DFT results

hybrid DFT (HSE06) predicts that a vacancy of Ga in wurtzite GaN (space group P63mc) (charge 0, spin 3/2, about C3v symmetry, nucleus: Ga with 4 N at 1.92 to 1.96 Å, 1.92 Å from the atom with the most spin, mean of 6 alike) (remark: the isotropic part lacks core polarization) has a gallium-69 contact hyperfine constant of -30.8 MHz and a dipolar hyperfine coupling T(⁶⁹Ga) (A∥ = A_iso + 2T) of -0.37 MHz.